DFT results

We ran GGA-PBEsol on the (010) surface of Ca6Pd5Ag (space group Cmmm) (22.3 Å film) and found that its work function is 2.92 eV.
We ran GGA-PBEsol on monoclinic Cd3SSeTe (space group No. 9) and found that its calculated smallest direct gap is 0.626 eV.
When hexagonal CaAs (space group No. 189) is calculated with PBEsol+D3, the density of states within about 0.4 eV of the Fermi level is 0.141 states/eV per atom.
When the (1 1 0) facet of tetragonal Hf4VN4 (space group No. 87) (19.5 Å slab) is calculated with HSE06, the work function is 2.73 eV.